monoclinic CrFe3As3 in C2/m, No. 12 / r²SCAN+rVV10 / largest site-resolved magnetic moment 2.98 μ_B / volume magnetization μ0M 0.00 T / absolute value of the spin polarization at EF 0.00 % / min(E_non-FM) − EFM -20 meV per magnetic atom
tetragonal Na4CdOF4(120) surface in P4_2/m, No. 84 / r2SCAN / specific surface energy 0.4 J/m^2